Computed values

| formula | symmetry | case | method | surface formation energy [J m-2] |
|---|---|---|---|---|
| Mn2B2H | I41/amd, #141 | (107) surface | DFT (r2SCAN) | 1.3 |
| W2TaB | Pmmn, #59 | (110) surface | DFT (r2SCAN) | 3.5 |
| LiAlSi2C3 | Cmc21 | (100) surface | DFT (r2SCAN) | 1.7 |
| Al3W5 | P4/mmm, #123 | (110) surface | DFT (r2SCAN) | 1.9 |
| NbTaTi2Ga2O12 | Cmm2, #35 | (010) surface | r²SCAN+rVV10 | 1.3 |
| VTiSrTl5S8 | P21, #4 | (101) surface | r²SCAN+rVV10 | 0.3 |
| Be2Au2Cu4Te3 | P-4m2, #115 | (113) surface | DFT (r2SCAN) | 0.5 |
| LuB12 | Fm-3m | (111) surface | DFT (r2SCAN) | 3.1 |